Simulation summary

formula & symmetry & functional & average electron effective mass [m_0] \\
\hline
RbHg(OCN)3 & Pnma & r²SCAN & 3.80 \\
orthorhombic silver tantalate & Pnma & r²SCAN & 0.49 \\
monoclinic Sr$_6$Bi$_3$As & P2$_1$/c & r2SCAN+rVV10 & 0.14 \\
monoclinic K$_2$PaNp$_2$Se$_6$ & C2/m & r2SCAN+rVV10 & 2.70 \\
triclinic KCu$_2$MoCl$_8$ & P$\bar{1}$ & r2SCAN+U+rVV10 & 3.80 \\
tetragonal Sr$_3$GeO$_5$ & P4/ncc & r²SCAN & 0.42 \\
monoclinic C$_4$H$_6$N$_8$O$_8$ & P2$_1$ & r2SCAN+rVV10 & 27.00 \\
Cs2OsCl4F2 & I4/mmm & r2SCAN+rVV10 & 41.00 \\
langbeinite-type Rb$_2$Cd$_2$Be$_3$F$_{12}$ & - & r²SCAN & 0.66 \\
orthorhombic Rb$_2$SeOF$_4$ & Cmcm & r²SCAN & 3.30 \\
monoclinic AuTcBr$_6$ & C2/m & r2SCAN+rVV10 & 1.60 \\
half-Heusler ZrIrSb & - & r²SCAN & 0.44 \\
monoclinic C$_7$H$_{19}$IN$_2$ & P2$_1$ & r2SCAN+rVV10 & 2.00 \\
CaO2 & Pna21 & r²SCAN & 2.50 \\
triclinic scandium(III) telluride & P$\bar{1}$ & r2SCAN+rVV10 & 0.73 \\
tetragonal Cs$_2$CaP$_4$O$_{12}$ & I$\bar{4}$ & r²SCAN & 0.54 \\
triclinic Sr$_2$MnMoO$_6$ & P1 & r2SCAN+U & 2.10 \\
trigonal SnTaNbO$_6$ & P$\bar{3}$1c & r²SCAN & 1.20 \\
Ba2TbRuO6 & Fm-3m & r²SCAN & 0.85 \\
monoclinic Gd$_5$O$_4$(TeO$_3$)$_2$Cl$_3$ & C2/m & r²SCAN & 1.60 \\
hexagonal BiAuO$_2$ & P6$_3$/mmc & r²SCAN & 0.46 \\
GdTa7O19 & P-6c2 & r²SCAN & 2.80 \\
orthorhombic Tl$_3$TiF$_6$ & Immm & r2SCAN+U & 0.70 \\
BaAs3 & P21/c & r2SCAN+rVV10 & 0.72 \\